Calculated properties

## KCeNi2P2 in P-3m1, trigonal
PBEsol results
log₁₀(T_K/K): 3.8
empty-shell (4f⁰) fraction of cerium in the Kondo model: 41 %
4f hybridization strength averaged over the 3 eV below the Fermi level: 192 meV